{"formula": "pyrochlore lanthanum zirconate", "case": "(001)-plane biaxial strain: +1%", "xc": "CHGNet 0.3.0 (machine-learned potential)", "E(ε) − E(0) [meV atom⁻¹]": 1.939, "average in-plane normal stress (+ tensile, − compressive) [GPa]": 2.160}
{"formula": "Ta4RhNi", "sg": "I422, No. 97", "case": "at the lattice parameters of Ta4RhSn", "xc": "optB86b-vdW", "computed energy gap [eV]": 0.00}
{"formula": "C10H10Br2N2Pd", "sg": "C2/m, No. 12", "xc": "r2SCAN+rVV10", "density ρ [g/cm³]": 2.409, "average nearest-neighbour interatomic distance [Å]": 1.252, "a-axis lattice constant [Å]": 7.352, "b-axis lattice constant [Å]": 14.63, "cell length c [Å]": 5.446, "conventional unit cell angle β [degrees]": 92.85}
{"formula": "Co4FePtNi12", "sg": "P-1, No. 2", "case": "under uniaxial strain of -2% in the [100] direction", "xc": "MACE-MPA-0 (machine-learned potential)", "E(ε) − E(0) [meV atom⁻¹]": 3.965, "axial stress under uniaxial loading (tensile positive) [GPa]": -5.614}
{"formula": "Hg2Zn2SeTe3", "sg": "P-4m2, No. 115", "xc": "PBEsol", "C44 [GPa]": 25.02, "ν_H": 0.336, "aggregate compressional wave velocity V_P [km/s]": 3.219, "polycrystalline transverse sound velocity [km/s]": 1.601, "Θ_D (elastic) [K]": 172.8}
{"formula": "Cs3TeO3F3", "sg": "R3, No. 146", "xc": "r²SCAN", "a-axis lattice constant [Å]": 6.743, "cell length c [Å]": 16.45, "density ρ [g/cm³]": 4.856, "average nearest-neighbour interatomic distance [Å]": 2.267}
{"formula": "TaMoNiGa5", "sg": "Pmm2", "xc": "SevenNet-l3i5 (machine-learned potential)", "lowest Γ-point phonon frequency excluding acoustic modes (imaginary reported as negative) [1/cm]": 70.41}
{"formula": "Cd3Sn2Se2Te3", "sg": "C2/m, No. 12", "xc": "r²SCAN", "average DOS within approximately ±0.2 eV of the Fermi level [states/eV per atom]": 0.078, "Hill shear modulus [GPa]": 21.82, "aggregate Young's modulus Y (VRH) [GPa]": 55.53, "ν_H": 0.272, "aggregate compressional wave velocity V_P [km/s]": 3.242, "polycrystalline transverse sound velocity [km/s]": 1.813}
{"formula": "KAsZr2O6", "sg": "Amm2, No. 38", "case": "at 6 gigapascals", "xc": "TPSS", "computed direct gap E_g,dir [eV]": 3.801}
{"formula": "Sn2STe", "sg": "Amm2, No. 38", "xc": "r2SCAN+rVV10", "median of the energy distribution of optical transitions [eV]": 1.742}
{"formula": "In3GaTeSe2S", "sg": "P2/m, No. 10", "case": "+1.5% shear deformation between [100] and [010]", "xc": "r2SCAN+D3(BJ)", "computed energy gap [eV]": 0.72}
{"formula": "Ca2ZrTaO6", "sg": "Fm-3m", "xc": "PBEsol", "formation energy from the elements [eV atom⁻¹]": -3.02}
{"formula": "Mg3HgTeSe3", "sg": "Ima2, No. 46", "xc": "PET-OMat-S (machine-learned potential)", "polycrystalline transverse sound velocity [km/s]": 1.783, "Θ_D (elastic) [K]": 192.9}
{"formula": "HfZr4N4", "sg": "I4/m", "xc": "PET-OMat-S (machine-learned potential)", "mean atomic volume [A^3/atom]": 13.4}
{"formula": "Ta6W5Co", "sg": "Immm, No. 71", "xc": "MACE-MPA-0 (machine-learned potential)", "lowest Γ-point phonon frequency excluding acoustic modes (imaginary reported as negative) [1/cm]": 103.4}
{"formula": "FePt5", "sg": "C2/m, No. 12", "xc": "PET-OMat-S (machine-learned potential)", "compression modulus [GPa]": 167}
{"formula": "Ag2HfS2Se", "sg": "C2/m, No. 12", "case": "under uniaxial strain of +2% in the [010] direction", "xc": "HSE06", "computed energy gap [eV]": 2.02}
{"formula": "Mg3In2O6", "sg": "R3m, No. 160", "xc": "HSE06", "electron band mass [m_e]": 0.36}
{"formula": "LaLiCu2Ni2", "sg": "P-3m1", "case": "+2% biaxial strain in the (10-10) plane", "xc": "N12", "mean atomic volume [A^3/atom]": 15.7}
{"formula": "TaIr2Co", "sg": "Amm2, No. 38", "case": "at the lattice parameters of MoIr2Co", "xc": "r²SCAN", "average DOS within approximately ±0.2 eV of the Fermi level [states/eV per atom]": 0.512, "Hill shear modulus [GPa]": 183.9, "aggregate Young's modulus Y (VRH) [GPa]": 469.9, "ν_H": 0.277, "aggregate compressional wave velocity V_P [km/s]": 5.611, "polycrystalline transverse sound velocity [km/s]": 3.114}
{"formula": "TaHf7N4", "sg": "P3m1, No. 156", "case": "at the lattice parameters of TaNb7N4", "xc": "r²SCAN", "average nearest-neighbour interatomic distance [Å]": 2.181, "average nearest-neighbor distance at the 3-coordinate Hf site [Å]": 2.189}
{"formula": "NaPbCoH6", "sg": "F-43m, No. 216", "xc": "HSE06", "formation energy from the elements [eV atom⁻¹]": -0.04}
{"formula": "Sr3V2Se7", "sg": "I4/mmm, No. 139", "case": "at 1.5 gigapascals", "xc": "PBEsol", "ΔV/V_0 [%]": -2.477}
{"formula": "C8H12S4", "sg": "P-1, No. 2", "case": "at 0.5 gigapascals", "xc": "HSE06+D3", "computed direct gap E_g,dir [eV]": 2.714}
{"formula": "Hf2AlC MAX phase", "sg": "P63/mmc", "xc": "HSE06", "C33 [GPa]": 275.7, "C44 [GPa]": 112.1, "ν_H": 0.179, "aggregate compressional wave velocity V_P [km/s]": 5.516, "polycrystalline transverse sound velocity [km/s]": 3.448, "Θ_D (elastic) [K]": 443.1}
{"formula": "Cu3AgTiTe4", "sg": "I222", "case": "-2.4% biaxial strain in the (001) plane, other dimensions held", "xc": "r²SCAN", "computed direct gap E_g,dir [eV]": 1.285}
{"formula": "lithium arsenate", "sg": "P-43n, No. 218", "case": "(001)-plane biaxial strain: -3%", "xc": "HSE06", "computed energy gap [eV]": 6.11}
{"formula": "FeCo2Sn", "sg": "P4/mmm, No. 123", "xc": "PBEsol+DMFT", "max. long-lived d moment (PM state) [μ_B]": 2.538, "largest instantaneous d-electron local moment [μ_B]": 2.732}
{"formula": "Ba2LaTaO6", "sg": "C2/m", "xc": "r²SCAN", "remark": "doubtful", "orientationally averaged effective hole mass (harmonic average) [m_e]": 1.662}
{"formula": "CuSn6Sb2", "sg": "P-62m", "xc": "r²SCAN", "remark": "doubtful", "average DOS within approximately ±0.2 eV of the Fermi level [states/eV per atom]": 0.432}
{"formula": "Ag2GeSSe2", "sg": "Cmc21, No. 36", "case": "(001)-plane biaxial strain: +1.2%", "xc": "HSE06", "a-axis lattice constant [Å]": 12.60, "b-axis lattice constant [Å]": 7.332, "cell length c [Å]": 6.507, "density ρ [g/cm³]": 5.285, "average nearest-neighbour interatomic distance [Å]": 2.409, "d_min(Ag–first shell) [Å]": 2.613}
{"formula": "PtAu", "sg": "Cmmm, No. 65", "xc": "PBEsol", "formation energy from the elements [eV atom⁻¹]": 0.05}